Relaxed structures from a DFT study of Ge on Au's site at the 1/2⟨110⟩ 60° dislocation in Au (Fm-3m)

They can include metastable forms and reference structures, such as a clean host or a free molecule. Learned potentials proposed many of the starting structures, and made any amorphous part.

The defect in the dipole's cell (Au629Ge), relaxed in PBEsol with the first 420 atoms held:
630
Lattice="43.9403 0 -0.7218 1.2405 28.2963 0.7132 0 0 8.6613" pbc="T T T"
Au 20.598 1.246 -0.286
Au 22.343 3.484 -0.265
Au 42.462 10.467 -0.264
Au 44.093 12.923 -0.321
Au 29.203 5.614 -0.243
Au 34.266 5.583 -0.192
Au 24.117 5.735 -0.234
Au 30.933 7.942 -0.177
Au 25.957 8.037 -0.189
Au 40.888 8.031 -0.162
Au 37.557 10.347 -0.157
Au 39.202 12.779 -0.186
Au 41.219 1.049 -0.068
Au 39.33 5.637 -0.109
Au 35.922 7.942 -0.146
Au 32.637 10.303 -0.128
Au 27.719 10.375 -0.126
Au 42.842 3.41 -0.025
Au 24.541 12.894 -0.036
Au 21.354 15.452 0.074
Au 19.93 20.302 0.224
Au 3.418 10.666 0.269
Au 1.867 8.208 0.388
Au 1.799 15.387 0.369
Au 20.11 27.293 0.397
Au 0.494 5.775 0.713
Au 44.384 24.811 0.692
Au 2.457 1.239 0.805
Au 4.097 3.591 0.917
Au 7.662 1.351 1.085
Au 18.012 1.334 1.193
Au 12.848 1.4 1.218
Au 19.751 3.582 1.217
Au 26.666 5.664 1.198
Au 21.545 5.822 1.233
Au 5.761 5.899 1.224
Au 43.357 8.107 1.224
Au 40.011 10.398 1.245
Au 41.647 12.837 1.196
Au 43.294 15.285 1.17
Au 9.334 3.659 1.262
Au 14.542 3.7 1.284
Au 36.798 5.597 1.295
Au 16.305 5.97 1.303
Au 33.429 7.931 1.283
Au 28.44 7.978 1.257
Au 38.409 7.977 1.301
Au 23.492 8.119 1.263
Au 18.646 8.322 1.307
Au 30.175 10.324 1.317
Au 35.1 10.313 1.308
Au 25.274 10.454 1.323
Au 43.805 1.14 1.448
Au 40.27 3.332 1.357
Au 41.872 5.698 1.374
Au 11.007 5.981 1.366
Au 9.122 8.33 1.445
Au 13.89 8.419 1.369
Au 20.42 10.669 1.357
Au 15.572 10.831 1.417
Au 22.11 13.006 1.426
Au 10.721 10.801 1.496
Au 12.356 13.234 1.533
Au 17.24 13.196 1.471
Au 18.917 15.545 1.533
Au 4.005 22.616 1.545
Au 2.067 27.171 1.468
Au 5.866 10.718 1.619
Au 7.485 13.149 1.627
Au 9.132 15.587 1.625
Au 14.023 15.634 1.564
Au 20.619 17.889 1.6
Au 10.79 18.008 1.618
Au 15.715 18.008 1.606
Au 7.477 20.34 1.625
Au 12.456 20.394 1.639
Au 9.081 22.722 1.625
Au 5.604 24.982 1.56
Au 7.237 27.334 1.633
Au 4.296 8.295 1.67
Au 4.246 15.476 1.737
Au 5.88 17.917 1.686
Au 2.531 20.204 1.712
Au 17.445 20.357 1.665
Au 14.144 22.739 1.703
Au 19.211 22.674 1.725
Au 10.732 25.063 1.705
Au 0.971 10.565 1.813
Au 2.598 13.026 1.765
Au 0.98 17.745 1.847
Au 20.953 24.951 1.775
Au 15.841 25.058 1.786
Au 12.407 27.382 1.825
Au 17.54 27.356 1.858
Au 43.414 27.073 2.108
Au 1.488 3.501 2.22
Au 3.093 5.848 2.314
Au 5.052 1.319 2.366
Au 20.598 1.246 2.601
Au 10.262 1.38 2.627
Au 22.343 3.484 2.622
Au 6.723 3.623 2.591
Au 29.203 5.614 2.644
Au 42.462 10.467 2.623
Au 44.093 12.923 2.566
Au 44.024 20.101 2.555
Au 15.429 1.388 2.66
Au 11.938 3.695 2.737
Au 17.148 3.66 2.698
Au 34.266 5.583 2.695
Au 24.117 5.735 2.653
Au 18.942 5.908 2.709
Au 30.933 7.942 2.711
Au 35.922 7.942 2.741
Au 25.957 8.037 2.698
Au 40.888 8.031 2.725
Au 21.054 8.219 2.725
Au 37.557 10.347 2.73
Au 39.202 12.779 2.701
Au 41.219 1.049 2.819
Au 39.33 5.637 2.779
Au 8.383 5.939 2.796
Au 13.651 5.997 2.784
Au 11.514 8.386 2.846
Au 16.263 8.397 2.781
Au 32.637 10.303 2.759
Au 27.719 10.375 2.761
Au 22.843 10.556 2.78
Au 17.998 10.77 2.828
Au 42.842 3.41 2.863
Au 13.146 10.839 2.897
Au 24.541 12.894 2.851
Au 19.678 13.114 2.891
Au 14.798 13.238 2.943
Au 1.439 22.538 2.922
Au 3.031 24.902 2.941
Au 6.713 8.3 2.967
Au 8.297 10.752 2.992
Au 9.92 13.196 3.019
Au 21.354 15.452 2.961
Au 11.576 15.624 3.033
Au 16.472 15.608 2.99
Au 18.173 17.963 3.049
Au 6.548 22.679 3.028
Au 4.653 27.264 2.984
Au 5.044 13.1 3.134
Au 6.69 15.538 3.118
Au 8.333 17.971 3.086
Au 13.252 18.023 3.052
Au 4.998 20.283 3.091
Au 19.93 20.302 3.111
Au 9.963 20.378 3.069
Au 14.952 20.387 3.098
Au 11.613 22.74 3.112
Au 8.168 25.039 3.072
Au 3.418 10.666 3.156
Au 3.428 17.845 3.199
Au 16.676 22.719 3.165
Au 18.393 25.019 3.232
Au 13.289 25.069 3.204
Au 9.827 27.364 3.191
Au 1.867 8.208 3.275
Au 1.799 15.387 3.256
Au 20.11 27.293 3.284
Au 14.975 27.384 3.3
Au 0.494 5.775 3.6
Au 44.384 24.811 3.579
Au 2.457 1.239 3.692
Au 4.097 3.591 3.804
Au 7.662 1.351 3.972
Au 18.012 1.334 4.08
Au 12.848 1.4 4.105
Au 19.751 3.582 4.104
Au 9.334 3.659 4.149
Au 26.666 5.664 4.085
Au 21.545 5.822 4.12
Au 5.761 5.899 4.111
Au 28.44 7.978 4.144
Au 43.357 8.107 4.111
Au 40.011 10.398 4.132
Au 41.647 12.837 4.083
Au 43.294 15.285 4.057
Au 40.27 3.332 4.244
Au 14.542 3.7 4.171
Au 36.798 5.597 4.182
Au 16.305 5.97 4.191
Au 33.429 7.931 4.17
Au 38.409 7.977 4.188
Au 23.492 8.119 4.15
Au 18.646 8.322 4.194
Au 30.175 10.324 4.204
Au 35.1 10.313 4.195
Au 25.274 10.454 4.21
Au 20.42 10.669 4.245
Au 43.805 1.14 4.335
Au 41.872 5.698 4.261
Au 11.007 5.981 4.253
Au 9.122 8.33 4.332
Au 13.89 8.419 4.257
Au 15.572 10.831 4.304
Au 22.11 13.006 4.313
Au 10.721 10.801 4.383
Au 12.356 13.234 4.42
Au 17.24 13.196 4.358
Au 18.917 15.545 4.42
Au 4.005 22.616 4.433
Au 5.604 24.982 4.447
Au 2.067 27.171 4.355
Au 5.866 10.718 4.506
Au 7.485 13.149 4.514
Au 9.132 15.587 4.512
Au 14.023 15.634 4.451
Au 20.619 17.889 4.487
Au 10.79 18.008 4.505
Au 15.715 18.008 4.493
Au 7.477 20.34 4.512
Au 12.456 20.394 4.526
Au 9.081 22.722 4.512
Au 7.237 27.334 4.52
Au 4.296 8.295 4.557
Au 4.246 15.476 4.624
Au 5.88 17.917 4.573
Au 2.531 20.204 4.599
Au 17.445 20.357 4.552
Au 14.144 22.739 4.59
Au 19.211 22.674 4.612
Au 10.732 25.063 4.592
Au 0.971 10.565 4.7
Au 2.598 13.026 4.652
Au 0.98 17.745 4.734
Au 20.953 24.951 4.662
Au 15.841 25.058 4.673
Au 12.407 27.382 4.712
Au 17.54 27.356 4.746
Au 43.414 27.073 4.996
Au 1.488 3.501 5.107
Au 3.093 5.848 5.201
Au 5.052 1.319 5.253
Au 44.024 20.101 5.442
Au 20.598 1.246 5.488
Au 10.262 1.38 5.514
Au 15.429 1.388 5.547
Au 22.343 3.484 5.51
Au 6.723 3.623 5.478
Au 29.203 5.614 5.531
Au 24.117 5.735 5.54
Au 42.462 10.467 5.51
Au 44.093 12.923 5.453
Au 11.938 3.695 5.624
Au 17.148 3.66 5.586
Au 34.266 5.583 5.582
Au 18.942 5.908 5.596
Au 30.933 7.942 5.598
Au 35.922 7.942 5.628
Au 25.957 8.037 5.586
Au 40.888 8.031 5.612
Au 21.054 8.219 5.612
Au 32.637 10.303 5.647
Au 37.557 10.347 5.617
Au 27.719 10.375 5.648
Au 39.202 12.779 5.588
Au 41.219 1.049 5.706
Au 39.33 5.637 5.666
Au 8.383 5.94 5.683
Au 13.651 5.997 5.671
Au 11.514 8.386 5.733
Au 16.263 8.397 5.668
Au 22.843 10.556 5.667
Au 17.998 10.77 5.715
Au 24.541 12.894 5.738
Au 42.842 3.41 5.75
Au 13.145 10.839 5.784
Au 19.678 13.114 5.778
Au 14.798 13.238 5.83
Au 21.354 15.452 5.848
Au 1.439 22.538 5.809
Au 3.031 24.902 5.828
Au 6.713 8.3 5.855
Au 8.297 10.752 5.879
Au 9.92 13.196 5.906
Au 11.576 15.624 5.92
Au 16.472 15.608 5.877
Au 13.252 18.023 5.939
Au 18.173 17.963 5.936
Au 6.548 22.679 5.916
Au 4.653 27.264 5.871
Au 3.418 10.666 6.043
Au 5.044 13.1 6.021
Au 6.69 15.538 6.005
Au 8.333 17.971 5.973
Au 4.998 20.283 5.978
Au 19.93 20.302 5.998
Au 9.963 20.378 5.956
Au 14.952 20.387 5.985
Au 11.613 22.74 5.999
Au 8.168 25.039 5.959
Au 1.799 15.387 6.143
Au 3.428 17.845 6.086
Au 16.676 22.719 6.052
Au 18.393 25.019 6.119
Au 13.289 25.069 6.091
Au 9.827 27.364 6.078
Au 1.867 8.208 6.162
Au 20.11 27.293 6.171
Au 14.975 27.384 6.187
Au 0.494 5.775 6.487
Au 44.384 24.811 6.466
Au 2.457 1.239 6.579
Au 4.097 3.591 6.692
Au 7.662 1.351 6.859
Au 43.294 15.285 6.944
Au 18.012 1.334 6.968
Au 12.848 1.4 6.992
Au 19.751 3.582 6.991
Au 9.334 3.659 7.037
Au 26.666 5.664 6.973
Au 21.545 5.822 7.007
Au 5.761 5.899 6.998
Au 28.44 7.978 7.031
Au 23.492 8.119 7.038
Au 43.357 8.107 6.999
Au 40.011 10.398 7.019
Au 41.647 12.837 6.971
Au 40.27 3.332 7.131
Au 14.542 3.7 7.058
Au 36.798 5.597 7.069
Au 41.872 5.698 7.149
Au 11.007 5.981 7.14
Au 16.305 5.97 7.078
Au 33.429 7.931 7.057
Au 38.409 7.977 7.075
Au 18.646 8.322 7.081
Au 13.89 8.419 7.144
Au 30.175 10.324 7.091
Au 35.1 10.313 7.083
Au 25.274 10.454 7.098
Au 20.42 10.669 7.131
Au 43.805 1.14 7.223
Au 9.122 8.33 7.219
Au 15.572 10.831 7.191
Au 22.11 13.006 7.2
Au 17.24 13.196 7.245
Au 2.067 27.171 7.242
Au 10.721 10.801 7.27
Au 12.356 13.234 7.307
Au 18.917 15.545 7.307
Au 14.023 15.634 7.338
Au 4.005 22.616 7.32
Au 5.604 24.982 7.334
Au 4.296 8.295 7.444
Au 5.866 10.718 7.393
Au 7.485 13.149 7.402
Au 9.132 15.587 7.399
Au 20.619 17.889 7.374
Au 10.79 18.008 7.392
Au 15.715 18.008 7.38
Au 7.477 20.34 7.399
Au 12.456 20.394 7.413
Au 17.445 20.357 7.439
Au 9.081 22.722 7.399
Au 7.237 27.334 7.407
Au 2.598 13.026 7.539
Au 4.246 15.476 7.511
Au 5.88 17.917 7.461
Au 2.531 20.204 7.486
Au 14.144 22.739 7.477
Au 19.211 22.674 7.499
Au 20.953 24.951 7.549
Au 10.732 25.063 7.479
Au 0.971 10.565 7.586
Au 0.98 17.745 7.621
Au 15.841 25.058 7.56
Au 12.407 27.382 7.599
Au 17.54 27.356 7.633
Au 43.414 27.073 7.883
Au 1.488 3.502 7.994
Au 5.052 1.319 8.14
Au 3.093 5.848 8.088
Au 44.024 20.101 8.33
Au 10.262 1.38 8.401
Au 15.429 1.388 8.434
Au 6.723 3.623 8.365
Au 11.938 3.695 8.511
Au 17.148 3.66 8.472
Au 18.942 5.908 8.483
Au 21.054 8.219 8.499
Au 8.383 5.939 8.569
Au 13.651 5.997 8.558
Au 11.514 8.386 8.62
Au 16.263 8.397 8.555
Au 22.843 10.556 8.554
Au 17.998 10.77 8.602
Au 6.713 8.3 8.741
Au 13.146 10.839 8.671
Au 19.678 13.114 8.665
Au 14.798 13.238 8.717
Au 1.439 22.538 8.695
Au 3.031 24.902 8.715
Au 8.297 10.752 8.766
Au 9.92 13.196 8.793
Au 11.576 15.624 8.807
Au 16.472 15.608 8.764
Au 13.252 18.023 8.826
Au 18.173 17.963 8.823
Au 9.963 20.378 8.843
Au 6.548 22.679 8.802
Au 8.168 25.039 8.846
Au 4.653 27.264 8.757
Au 5.044 13.1 8.908
Au 6.69 15.538 8.892
Au 8.333 17.971 8.86
Au 4.998 20.283 8.865
Au 14.952 20.387 8.872
Au 11.613 22.74 8.886
Au 16.676 22.719 8.939
Au 3.428 17.845 8.973
Au 18.393 25.019 9.006
Au 13.289 25.069 8.977
Au 9.827 27.364 8.965
Au 14.975 27.384 9.074
Au 30.898 0.938 -0.372
Au 25.765 1.048 -0.356
Au 36.043 0.958 -0.275
Au 27.485 3.316 -0.306
Au 32.586 3.253 -0.281
Au 37.706 3.281 -0.155
Au 40.848 15.213 -0.2
Au 42.473 17.646 -0.219
Au 29.423 12.729 -0.064
Au 34.315 12.7 -0.106
Au 35.973 15.118 -0.09
Au 37.596 17.564 -0.062
Au 31.096 15.1 -0.016
Au 26.217 15.226 0.035
Au 32.746 17.504 0.031
Au 39.184 20.015 -0.034
Au 27.896 17.562 0.097
Au 23.052 17.789 0.144
Au 29.61 19.918 0.143
Au 34.4 19.904 0.076
Au 37.509 22.378 0.127
Au 24.835 20.124 0.2
Au 26.906 22.428 0.218
Ge 32.314 22.374 0.17
Au 33.939 24.601 0.191
Au 28.709 24.667 0.232
Au 21.756 22.606 0.272
Au 39.157 24.699 0.324
Au 23.526 24.862 0.304
Au 30.442 26.935 0.271
Au 35.607 26.937 0.294
Au 25.272 27.1 0.326
Au 40.82 27.001 0.546
Au 42.776 22.468 0.581
Au 33.463 0.934 1.097
Au 28.335 0.977 1.07
Au 23.184 1.144 1.118
Au 30.037 3.272 1.14
Au 35.142 3.257 1.213
Au 24.922 3.39 1.152
Au 31.735 5.587 1.219
Au 38.634 0.985 1.282
Au 36.76 12.731 1.305
Au 38.407 15.167 1.304
Au 40.027 17.597 1.314
Au 41.598 20.02 1.271
Au 31.869 12.697 1.362
Au 26.979 12.795 1.393
Au 33.533 15.097 1.394
Au 35.176 17.506 1.436
Au 28.657 15.142 1.456
Au 23.785 15.34 1.499
Au 30.328 17.511 1.511
Au 31.997 19.972 1.538
Au 36.779 19.983 1.486
Au 25.476 17.675 1.567
Au 27.242 20.019 1.623
Au 34.908 22.33 1.565
Au 29.53 22.353 1.625
Au 22.395 20.223 1.66
Au 40.12 22.417 1.686
Au 24.319 22.521 1.693
Au 31.303 24.618 1.651
Au 36.552 24.664 1.661
Au 26.113 24.763 1.711
Au 33.018 26.909 1.707
Au 27.86 27.004 1.736
Au 38.21 26.972 1.831
Au 22.687 27.203 1.808
Au 41.775 24.727 1.988
Au 30.899 0.939 2.513
Au 25.765 1.047 2.531
Au 36.043 0.956 2.612
Au 27.484 3.318 2.581
Au 32.587 3.253 2.606
Au 37.705 3.279 2.732
Au 40.848 15.213 2.687
Au 42.473 17.646 2.667
Au 29.423 12.729 2.823
Au 34.315 12.699 2.78
Au 35.972 15.119 2.799
Au 37.597 17.564 2.827
Au 31.098 15.1 2.871
Au 26.218 15.229 2.921
Au 32.747 17.505 2.914
Au 39.183 20.017 2.854
Au 27.899 17.568 2.984
Au 23.052 17.789 3.031
Au 29.633 19.935 3.032
Au 34.371 19.934 2.96
Au 32.22 22.345 3.03
Au 37.512 22.379 3.019
Au 24.835 20.126 3.089
Au 26.906 22.433 3.11
Au 33.94 24.622 3.079
Au 28.711 24.675 3.122
Au 21.754 22.606 3.158
Au 39.155 24.699 3.211
Au 23.525 24.863 3.191
Au 30.436 26.949 3.163
Au 35.608 26.936 3.183
Au 25.272 27.1 3.213
Au 40.82 27.001 3.433
Au 42.778 22.468 3.467
Au 33.464 0.937 3.984
Au 28.333 0.982 3.961
Au 23.184 1.144 4.005
Au 30.038 3.27 4.028
Au 24.921 3.39 4.039
Au 35.141 3.259 4.099
Au 31.735 5.586 4.106
Au 38.633 0.985 4.17
Au 31.87 12.697 4.249
Au 36.76 12.729 4.191
Au 38.408 15.167 4.191
Au 40.027 17.597 4.202
Au 41.598 20.02 4.158
Au 26.978 12.795 4.28
Au 28.655 15.141 4.343
Au 33.536 15.092 4.28
Au 35.17 17.523 4.32
Au 23.786 15.34 4.386
Au 30.325 17.505 4.397
Au 32.004 19.917 4.446
Au 36.765 19.988 4.37
Au 34.881 22.336 4.445
Au 25.477 17.674 4.453
Au 27.248 20.019 4.505
Au 22.394 20.223 4.548
Au 29.554 22.362 4.511
Au 31.318 24.631 4.539
Au 36.544 24.658 4.548
Au 40.123 22.418 4.573
Au 24.312 22.523 4.58
Au 26.113 24.765 4.598
Au 33.021 26.92 4.597
Au 27.86 27.007 4.626
Au 38.207 26.97 4.719
Au 22.687 27.203 4.695
Au 41.776 24.728 4.875
Au 30.898 0.935 5.404
Au 25.764 1.048 5.42
Au 36.041 0.955 5.499
Au 27.484 3.318 5.47
Au 32.586 3.252 5.493
Au 37.704 3.28 5.619
Au 40.848 15.213 5.574
Au 42.473 17.646 5.554
Au 29.422 12.728 5.709
Au 34.315 12.699 5.669
Au 35.972 15.121 5.682
Au 37.597 17.564 5.711
Au 39.181 20.016 5.737
Au 31.096 15.098 5.759
Au 26.218 15.228 5.808
Au 32.748 17.493 5.804
Au 27.899 17.569 5.872
Au 23.052 17.789 5.918
Au 29.632 19.937 5.919
Au 34.373 19.937 5.861
Au 32.222 22.34 5.923
Au 37.512 22.379 5.899
Au 24.834 20.125 5.972
Au 26.903 22.433 5.987
Au 21.755 22.606 6.047
Au 33.939 24.622 5.962
Au 28.714 24.674 6.005
Au 39.157 24.699 6.097
Au 23.525 24.863 6.079
Au 30.443 26.935 6.051
Au 35.605 26.937 6.071
Au 25.273 27.1 6.101
Au 40.819 27.002 6.321
Au 42.775 22.467 6.355
Au 28.336 0.974 6.845
Au 33.46 0.934 6.872
Au 23.185 1.144 6.893
Au 30.036 3.271 6.914
Au 24.922 3.39 6.926
Au 35.139 3.257 6.987
Au 31.735 5.587 6.993
Au 41.597 20.019 7.045
Au 38.633 0.986 7.056
Au 31.869 12.696 7.136
Au 36.76 12.731 7.078
Au 38.407 15.167 7.078
Au 40.026 17.597 7.088
Au 26.978 12.794 7.167
Au 28.654 15.141 7.23
Au 33.534 15.095 7.169
Au 35.175 17.509 7.204
Au 23.786 15.34 7.273
Au 30.327 17.509 7.284
Au 25.476 17.675 7.34
Au 32 19.954 7.347
Au 36.779 19.984 7.253
Au 34.9 22.333 7.325
Au 27.24 20.02 7.387
Au 22.395 20.223 7.435
Au 29.526 22.352 7.395
Au 31.321 24.584 7.44
Au 36.551 24.663 7.435
Au 40.119 22.417 7.46
Au 24.319 22.521 7.468
Au 26.113 24.762 7.484
Au 33.016 26.904 7.487
Au 27.86 27.002 7.512
Au 38.209 26.972 7.606
Au 22.688 27.203 7.582
Au 41.775 24.728 7.762
